Calculated properties

r²SCAN predicts that a Zn atom (bonded to 3 O and 1 H; to 4 O without the defect; 1.67 Å from the defect) at an O vacancy with one H 2.3 Å away (charge -1; as H on metal; the missing O was bonded to 1 In and 4 Zn; the metals nearest to the vacant site are Zn at 1.5 Å, Zn at 1.7 Å, Zn at 2.0 Å, Zn at 2.4 Å and In at 2.4 Å) in amorphous In-Zn oxide (In:Zn = 1:5) (remark: such values missed their lab check; a learned potential made the glass; it may ionize in a larger cell; metals trap two of the electrons, and in HSE06 such forms are almost never as stable as charge +1) has a quadrupole coupling C_Q of ⁶⁷Zn of 20.1 MHz and a field-gradient asymmetry η of 0.78.

LAK on r2SCAN geometries predicts that a Zn atom (bonded to 4 O; 3.81 Å from the defect) at interstitial H (charge -1; as H on metal; nearest metals Zn at 1.7 Å, Zn at 1.7 Å, Ga at 2.9 Å, Zn at 3.1 Å and Ga at 3.4 Å) in a-In–Ga–Zn–O with cation ratio In:Ga:Zn = 1:3:6 (remark: such values missed their lab check; a learned potential made the glass; usually not the lowest form at this charge) has a quadrupole coupling C_Q of ⁶⁷Zn of -18.7 MHz.

r²SCAN gives a Zn atom (bonded to 4 O and 1 H; to 5 O without the defect; 1.89 Å from the defect) at an O vacancy holding one H (charge +1; as H on metal; the missing O was bonded to 1 Ga and 3 Zn; nearest metals Ga at 1.8 Å, Zn at 2.1 Å, Zn at 2.4 Å, Zn at 2.5 Å and In at 3.2 Å) in a-In–Ga–Zn–O with cation ratio In:Ga:Zn = 3:2:1 (remark: such values missed their lab check; a learned potential made the glass) a quadrupole coupling C_Q of ⁶⁷Zn of 25.6 MHz and a field-gradient asymmetry η of 0.33.

LAK on r2SCAN geometries predicts that a Zn atom (with a share of the trapped electrons; neighbours O at 1.87, 2.04 and 2.10 Å; nearest metal In at 2.52 Å; 3.88 Å from the defect) at interstitial H (charge -1; as a hydroxyl; nearest metals Zn at 2.3 Å, Zn at 2.6 Å, In at 2.7 Å, In at 2.9 Å and In at 2.9 Å) in amorphous In-Ga-Zn oxide (In:Ga:Zn = 5:1:6) (remark: such values missed their lab check; a learned potential made the glass; it may ionize in a larger cell; metals trap two of the electrons, and in HSE06 such forms are almost never as stable as charge +1; includes a lasting rearrangement of the glass) has a quadrupole coupling C_Q of ⁶⁷Zn of -23.2 MHz and a field-gradient asymmetry η of 0.73.

LAK on r2SCAN geometries gives a Zn atom (bonded to 5 O at 1.93 to 2.40 Å) in a-In–Ga–Zn–O with cation ratio In:Ga:Zn = 1:1:4 (defect-free, quenched sample 5) (remark: such values missed their lab check; a learned potential made the glass; the sign means little, as η is near 1) a quadrupole coupling C_Q of ⁶⁷Zn of 21.2 MHz.

HSE06 on r2SCAN geometries predicts that a Zn atom (neighbours O at 1.83, 1.85 and 1.94 Å; nearest metal Zn at 2.86 Å; 2.7 Å from the defect) at an O vacancy (charge +2; the missing O was bonded to 1 Ga and 3 Zn; nearest metals Zn at 2.3 Å, Zn at 2.4 Å, Zn at 2.7 Å, Ga at 3.0 Å and Ga at 3.5 Å) in amorphous Ga-Zn oxide (Ga:Zn = 1:2) (remark: such values missed their lab check; a learned potential made the glass) has a quadrupole coupling C_Q of ⁶⁷Zn of 58.7 MHz and a field-gradient asymmetry η of 0.41.

HSE06 on r2SCAN geometries gives a Zn atom (with a share of the trapped electrons; neighbours O at 1.92, 2.08 and 2.21 Å; nearest metal Ga at 2.47 Å; 2.64 Å from the defect) at interstitial H (charge -1; as a hydroxyl; nearest metals Ga at 2.3 Å, Zn at 2.6 Å, In at 2.7 Å, Ga at 2.8 Å and In at 2.8 Å) in a-In–Ga–Zn–O with cation ratio In:Ga:Zn = 3:1:2 (remark: such values missed their lab check; a learned potential made the glass; it may ionize in a larger cell; metals trap two of the electrons, and in HSE06 such forms are almost never as stable as charge +1) a quadrupole coupling C_Q of ⁶⁷Zn of 29.8 MHz and a field-gradient asymmetry η of 0.74.

HSE06 on r2SCAN geometries gives a Zn atom (bonded to 4 O; 3.11 Å from the defect) at interstitial H (charge -1; as H on metal; nearest metals Zn at 1.7 Å, Zn at 1.9 Å, Zn at 2.5 Å, Zn at 2.8 Å and Zn at 3.1 Å) in a-In–Ga–Zn–O with cation ratio In:Ga:Zn = 2:1:3 (remark: such values missed their lab check; a learned potential made the glass; usually not the lowest form at this charge; includes a lasting rearrangement of the glass) a quadrupole coupling C_Q of ⁶⁷Zn of -20.6 MHz.